Computed values

[r2SCAN] tetragonal CaCuTeF in P4/nmm, no. 129, ε_biax = +1.5% in the (001) plane: strain energy per atom = 2.522 meV/atom, mean biaxial stress (tension positive) = 1.397 GPa